DFT results

r2SCAN meta-GGA predicts that Ag3SF2 (space group Immm, No. 71) has a formation energy from the elements of -0.84 eV per atom.
HSE06 hybrid DFT predicts that WZnN2 (space group P63mc, No. 186) has a formation energy from the elements of -0.31 eV per atom.
r2SCAN meta-GGA gives ZnAl2Zr7N11 (space group Cm) (wavelength: 555, thickness: 200) a b* of -19, a CIELAB chroma C*ab of 20, a solar absorption efficiency of a flat surface of 61 %, a daylight transmittance at a film thickness of 200 nm of 10 %, a width of the photon-energy range with indefinite permittivity of 0.19 eV and a reflectance contrast between polarisations at 555 nm of 4 points.
r2SCAN+rVV10 gives ZnMg13Se14 (space group P3m1, No. 156) a formation energy from the elements of -1.40 eV per atom.
r2SCAN+rVV10 predicts that CdBaGeS4 (space group Fdd2, No. 43) has a bulk elastic modulus of 38 GPa.
AMSET without the carriers' screening of phonons (r2SCAN's bands fitted to HSE06's, with spin-orbit coupling) gives PtPbS3 (space group Pnma, No. 62) (temperature: 600, bands: hse06, carriers: electrons, doping: 19) an electron mobility at 600 K (AMSET) of 20 cm²/Vs, an AMSET-calculated n-type mobility at 600 K along the axis with the second-highest mobility of 16 cm²/Vs, a relative contribution of polar optical phonons to electron scattering in the pure crystal at 600 K of 98 %, an electron POP scattering rate at 600 K (undoped crystal) of 141.8 per ps, an electron mobility at n = 10¹⁹ cm⁻³ and 600 K (AMSET) of 19 cm²/Vs and an electrical conductivity σ calculated with AMSET for 10¹⁹ cm⁻³ electron doping at 600 K of 31 S/cm.
r2SCAN+rVV10 gives the (210) surface of K3BaHf2W2O12 (space group P-4m2) a surface energy of 1.47 J/m².
r2SCAN meta-GGA gives ordered Mg0.75Cd0.25Te (space group P-4m2, No. 115) an ε∞ of 5.47.
HSE06 hybrid DFT predicts that Al2MgSiAs4 (space group I-4, No. 82) has a magnetic moment per atom of 0.00 μB per atom.
HSE06 with spin-orbit coupling predicts that K2Na2Ca2Hg2BiSbAs2 (space group Pmn21) has a CBM spin splitting (HSE06) of 180 meV, a linear-in-k spin-splitting parameter of the conduction band edge from HSE06 of 4.35 eV Å, a HSE06 Rashba fraction of the CBM spin texture of 52 %, a uniaxial spin fraction at the CB edge (HSE06) of 100 %, an overall single-axis fraction of the CBM spin texture (HSE06) of 100 % and a HSE06 VBM valley splitting of 0.000 meV.
r2SCAN meta-GGA gives SnLi2Na (space group Fm-3m, No. 225) a magnetic moment per atom of 0.00 μB per atom.
r2SCAN meta-GGA gives K2ZnSnSe4 (space group I-42m) an atomic volume of 27.6 Å³ per atom.
r2SCAN meta-GGA predicts that ordered Hf0.5Zr0.5Fe2 (space group F-43m, No. 216) has a formation energy from the elements of -0.23 eV per atom.
r2SCAN meta-GGA predicts that the (1 1 1) surface of Sr2Ge (space group Fm-3m, No. 225) has a surface energy of 0.44 J/m².
r2SCAN meta-GGA predicts that the (0001) surface of IrCo3 (space group P63/mmc, No. 194) has a surface energy of 2.17 J/m².
r2SCAN meta-GGA gives VCu3TeS3 (space group R3m, No. 160) a bulk elastic modulus of 45 GPa.